| Compound | Space group | Case | Theory | Result |
|---|---|---|---|---|
| tetragonal AgCuZnPbTe4 | I-4, tetragonal | - | DFT (PBEsol) | density of states within about 0.2 eV of the Fermi level 0.334 states/eV per atom; shear modulus (Hill average) 14.37 GPa; Young's modulus (Hill average) 39.16 GPa; elastic constant C11 60.51 GPa; elastic constant C12 41.41 GPa; elastic constant C13 41.56 GPa |
| TiP-type zirconium monoarsenide | - | initial space group P63/mmc | DFT (r2SCAN) | density of states within about 0.2 eV of the Fermi level 0.330 states/eV per atom |
| rhombohedral Zr3V3N4 | R32, rhombohedral | - | SG4 | density of states within about 0.2 eV of the Fermi level 0.588 states/eV per atom |
| Ti3W5 | Im-3m | - | vdW-DF2 | density of states within about 0.2 eV of the Fermi level 1.428 states/eV per atom |
| NiAs-type SnCu | - | (0001) plane strained biaxially by +1% | DFT (PBEsol) | density of states within about 0.2 eV of the Fermi level 0.330 states/eV per atom; mean Fermi velocity 11.64 10⁵ m/s; energy relative to the unstrained cell 2.148 meV/atom; mean in-plane stress, positive in tension 1.754 GPa |
| monoclinic ScSbS2 | C2/c, monoclinic | - | LAK | density of states within about 0.2 eV of the Fermi level 0.140 states/eV per atom |
| D0a TiCu3 | - | uniaxial strain ∥ [010]: -3% | OFR2 | density of states within about 0.2 eV of the Fermi level 0.654 states/eV per atom |
| ScZrTi2As2 | I4mm | on the lattice of ScZrTi2Sb2 | DFT (PBEsol) | density of states within about 0.2 eV of the Fermi level 0.843 states/eV per atom |
| orthorhombic TaMoAuPt | Pmmm, orthorhombic | - | hybrid DFT (HSE06) | density of states within about 0.2 eV of the Fermi level 0.618 states/eV per atom; mean Fermi velocity 4.326 10⁵ m/s; shear modulus (Hill average) 104.9 GPa; Young's modulus (Hill average) 276.7 GPa; Poisson's ratio (Hill average) 0.319; longitudinal speed of sound in a polycrystal 4.762 km/s |
| hexagonal ZnWN2 | P63mc, hexagonal | - | BEEF-vdW | density of states within about 0.2 eV of the Fermi level 0.051 states/eV per atom |
| cubic Sc4NO3 | Pm-3m, cubic | - | hybrid DFT (HSE06) | density of states within about 0.2 eV of the Fermi level 0.248 states/eV per atom; shear modulus (Hill average) 139.2 GPa; Young's modulus (Hill average) 339.9 GPa; elastic constant C11 428.6 GPa; elastic constant C12 89.62 GPa; elastic constant C44 122.1 GPa |
| Nb6VPt | Pm-3 | - | DFT (r2SCAN) | density of states within about 0.2 eV of the Fermi level 1.234 states/eV per atom |
| rhombohedral VPbO2 | R-3m, rhombohedral | uniaxially strained by +2% along [11-20], zero transverse strain | PBEsol+SOC | density of states within about 0.2 eV of the Fermi level 0.900 states/eV per atom; largest spin moment on one atom 1.678 μB; largest orbital moment on one atom, in size 0.050 μB |
| orthorhombic ordered Mo0.25W0.75 | Immm, orthorhombic | (010) plane strained biaxially by +2% | SCAN+rVV10 | density of states within about 0.2 eV of the Fermi level 0.451 states/eV per atom; mean Fermi velocity 7.672 10⁵ m/s; energy relative to the unstrained cell 18.03 meV/atom; mean in-plane stress, positive in tension 9.783 GPa |
| tetragonal Zr2Si (dizirconium silicide) | I4/mcm, tetragonal | - | MS2 | density of states within about 0.2 eV of the Fermi level 0.499 states/eV per atom |
| hexagonal ZrPtNiGa | P-6m2, hexagonal | - | DFT (r2SCAN) | density of states within about 0.2 eV of the Fermi level 0.545 states/eV per atom |